DFT results

compound, system, functional, remark, "ε(+3/+1) − E_VBM, ZnO [eV]"
(V_O + H) complex near the interface of an amorphous Al₂O₃ layer on ZnO(11-20), "within non-crystalline Al₂O₃, 0.5 Å from interface no. 1", HSE06, one site in one model; one charge is only metastable; the passivant doesn't stay bonded at the defect; its depth differs with its charge; this method missed its lab check, 2.53